Calculated properties

a mean-field microkinetic model on rev-vdW-DF2 (worse than guessing on published processes) run on Ir(hfac)(CO)₂/HCOOH thermal ALD process for Ir on Ir(211), doses: 10 Pa for 2 s then 100 Pa for 10 s, with 5 s purges, hfac: hexafluoroacetylacetonate (remark: this model missed its lab check; every site acts as a step edge in the model; the precursor already loosens a ligand as it lands; the model has no sink for the precursor's carbon, so any that stays limits growth; self-limited growth) finished: net Ir growth per cycle (400 °C) = 4.3 atoms/nm²